DFT results

Task: estimate the r²SCAN+U result for ScWMoO6 (P-31c).
Answer: size of the spin moment per molybdenum atom with spin-orbit interaction included 1.78 μ_B

Task: estimate the r2SCAN result for Sr7YbIr2O12 (R32).
Answer: size of the spin moment per ytterbium atom with spin-orbit interaction included 0.66 μ_B, size of the spin moment per iridium atom with spin-orbit interaction included 0.23 μ_B and net spin magnetisation including spin-orbit coupling 1.61 μB per formula unit

Task: estimate the r2SCAN result for Np2AcO8 (C2/m).
Answer: size of the spin moment per neptunium atom with spin-orbit interaction included 0.38 μ_B and net spin magnetisation including spin-orbit coupling 0.87 μB per formula unit

Q: What does r2SCAN give for PaMn2Li3Se6 (C2/m)?
A: The size of the spin moment per manganese atom with spin-orbit interaction included is 4.40 μ_B.

Q: What does r2SCAN give for HgCuLi2Cl6 (P1)?
A: The size of the spin moment per copper atom with spin-orbit interaction included is 0.57 μ_B.

Task: estimate the r2SCAN result for PuBaRb2F8 (I-4m2).
Answer: size of the spin moment per plutonium atom with spin-orbit interaction included 3.45 μ_B and net spin magnetisation including spin-orbit coupling 3.85 μB per formula unit

Q: What does r2SCAN give for Ga16Co7Hf6 (Fm-3m)?
A: The size of the spin moment per cobalt atom with spin-orbit interaction included is 0.63 μ_B and the net spin magnetisation including spin-orbit coupling is 3.83 μB per formula unit.

Q: What does r2SCAN give for K3Rb2TeO6 (C2/m)?
A: The size of the spin moment per oxygen atom with spin-orbit interaction included is 0.15 μ_B and the net spin magnetisation including spin-orbit coupling is 1.00 μB per formula unit.